- LiRh2Sb in P6_3/mmc: r2SCAN meta-GGA volume 15.8 Å³/atom
- B2Na2O6Ti in R-3: r2SCAN meta-GGA volume 10.2 Å³/atom
- Pd2Te2Zr in I-42d: r2SCAN+rVV10 volume 24.6 Å³/atom
- In5S8Tl in Cm: r2SCAN meta-GGA hole mass in the heaviest direction 5.38 mₑ, holes' distance to the next band at their edge 0.29 eV, electrons' least distance to the next band, among the states near their edge 0.54 eV, holes' least distance to the next band, among the states near their edge 0.01 eV